Calculated properties

TlClO3 (R3m)
functional: r2SCAN
electron mass (in the ab plane): 0.61 m_e
electron mass (along c): 0.84 m_e

orthorhombic Ca₃LaIn₂ (No. 26)
functional: r2SCAN
elastic constant (C44): 10.4 GPa
elastic constant (C55): 26.5 GPa
elastic constant (C66): 22.4 GPa

monoclinic BaSr₇Mn₃Ti₅O₂₄ (No. 8)
functional: r2SCAN+U
electrons per atom (filled shells, Ba 5p): 5.9
band centre from the valence band top (filled shells, Ba 5p): -10.07 eV
electrons per atom (filled shells, Mn 3d): 4.8
band centre from the valence band top (filled shells, Mn 3d): -4.25 eV
electrons per atom (filled shells, Ti 3d): 1.9
band centre from the valence band top (filled shells, Ti 3d): -3.40 eV

orthorhombic Sc₃AgN (No. 74)
functional: r2SCAN
wavelength (dip in reflectance): 440 nm
reflectance (dip in reflectance): 37 %